Within r2SCAN+rVV10, orthorhombic NaLiCaBr4 in Imma is found to have an electron occupation of the 4p subshell per bromine atom of 5.7 and a band center ε_4p − E_VBM of occupied Br states of -1.17 eV.
Within r2SCAN+rVV10, Rb2NaBiBr6 in P21/c is found to have an electron occupation of the 4p subshell per rubidium atom of 6.0, a band center ε_4p − E_VBM of occupied Rb states of -9.08 eV, an electron occupation of the 6s subshell per bismuth atom of 2.0, a band center ε_6s − E_VBM of occupied Bi states of -9.11 eV, an electron occupation of the 6p subshell per bismuth atom of 2.0 and an electron occupation of the 4p subshell per bromine atom of 5.6.
Within r²SCAN, monoclinic Zr2TiNiPd3As4 in Pm is found to have an electron occupation of the 4d subshell per palladium atom of 9.2, a barycentre of the filled part of the Pd 4d band referenced to the Fermi energy of -3.68 eV, an electron occupation of the 4s subshell per arsenic atom of 1.6, a barycentre of the filled part of the As 4s band referenced to the Fermi energy of -12.10 eV, an electron occupation of the 4p subshell per arsenic atom of 3.8 and a barycentre of the filled part of the As 4p band referenced to the Fermi energy of -4.16 eV.
Within r²SCAN, Th2OsAg in P21/m is found to have an electron occupation of the 4d subshell per silver atom of 9.6 and a barycentre of the filled part of the Ag 4d band referenced to the Fermi energy of -5.67 eV.
Within r2SCAN+rVV10, CdIn2Se4 in I-42m is found to have an electron occupation of the 4d subshell per cadmium atom of 10, a band center ε_4d − E_VBM of occupied Cd states of -7.89 eV, an electron occupation of the 5s subshell per indium atom of 1.0, a band center ε_5s − E_VBM of occupied In states of -5.84 eV, an electron occupation of the 5p subshell per indium atom of 1.6 and an electron occupation of the 4p subshell per selenium atom of 4.7.
triclinic C9H19Cl2N3O5Pt in P-1 was studied in r2SCAN+rVV10, where its electron occupation of the 2p subshell per nitrogen atom equals 3.8, its band center ε_2p − E_VBM of occupied N states equals -5.72 eV, its electron occupation of the 1s subshell per hydrogen atom equals 0.6, its band center ε_1s − E_VBM of occupied H states equals -5.29 eV, its electron occupation of the 5d subshell per platinum atom equals 7.9 and its band center ε_5d − E_VBM of occupied Pt states equals -3.34 eV.
Within r2SCAN+rVV10, orthorhombic KMnScTe3 in Cmcm is found to have an electron occupation of the 3p subshell per potassium atom of 6.0, a band center ε_3p − E_VBM of occupied K states of -14.00 eV, an electron occupation of the 3d subshell per manganese atom of 5.5, a band center ε_3d − E_VBM of occupied Mn states of -2.90 eV, an electron occupation of the 3d subshell per scandium atom of 1.7 and a band center ε_3d − E_VBM of occupied Sc states of -1.97 eV.
Ba2Pt2Sn in Immm was studied in r²SCAN, where its electron occupation of the 5p subshell per barium atom equals 6.0, its barycentre of the filled part of the Ba 5p band referenced to the Fermi energy equals -13.73 eV, its electron occupation of the 5d subshell per platinum atom equals 9.3, its barycentre of the filled part of the Pt 5d band referenced to the Fermi energy equals -2.82 eV, its electron occupation of the 5s subshell per tin atom equals 1.6 and its barycentre of the filled part of the Sn 5s band referenced to the Fermi energy equals -7.30 eV.
LaCr4Am3O12 in Pm was studied in r2SCAN+U, where its electron occupation of the 5d subshell per lanthanum atom equals 1.2, its band center ε_5d − E_VBM of occupied La states equals -4.66 eV, its electron occupation of the 4f subshell per lanthanum atom equals 0.2, its band center ε_4f − E_VBM of occupied La states equals -3.51 eV, its electron occupation of the 3d subshell per chromium atom equals 4.1 and its band center ε_3d − E_VBM of occupied Cr states equals -3.28 eV.
Within r2SCAN+U, CeAmZr2O7 in Imma is found to have an electron occupation of the 5f subshell per americium atom of 6.3, a band center ε_5f − E_VBM of occupied Am states of -1.30 eV, an electron occupation of the 4d subshell per zirconium atom of 1.7, a band center ε_4d − E_VBM of occupied Zr states of -5.42 eV, an electron occupation of the 2p subshell per oxygen atom of 4.9 and a band center ε_2p − E_VBM of occupied O states of -4.42 eV.
orthorhombic Sc4InBiO in Cmcm was studied in r²SCAN, where its electron occupation of the 3d subshell per scandium atom equals 1.8, its barycentre of the filled part of the Sc 3d band referenced to the Fermi energy equals -2.10 eV, its electron occupation of the 5s subshell per indium atom equals 1.3, its barycentre of the filled part of the In 5s band referenced to the Fermi energy equals -6.02 eV, its electron occupation of the 5p subshell per indium atom equals 2.9 and its barycentre of the filled part of the In 5p band referenced to the Fermi energy equals -1.83 eV.
cubic Mn2WAl in Fm-3m was studied in r²SCAN, where its electron occupation of the 3d subshell per manganese atom equals 5.7, its barycentre of the filled part of the Mn 3d band referenced to the Fermi energy equals -2.84 eV, its electron occupation of the 5d subshell per tungsten atom equals 5.1, its barycentre of the filled part of the W 5d band referenced to the Fermi energy equals -2.87 eV, its electron occupation of the 3p subshell per aluminum atom equals 2.7 and its barycentre of the filled part of the Al 3p band referenced to the Fermi energy equals -3.54 eV.